When ZrHfS<sub>3</sub>Te (space group P3m1) is calculated with LDA, the volume is 23.1 Å³ per atom.